{"compound": "TlW3Re3Se8", "space_group": "R3", "method": "HSE", "net magnetic moment [μB/atom]": 0.00}
{"compound": "Y5HfN6", "space_group": "C2/m", "method": "r²SCAN", "net magnetic moment [μB/atom]": 0.00}
{"compound": "CaSnN2", "space_group": "I-42d", "method": "r2SCAN+rVV10", "net magnetic moment [μB/atom]": 0.00}
{"compound": "Gd2Ir3Zn", "space_group": "R-3m", "method": "r²SCAN", "net magnetic moment [μB/atom]": 2.39}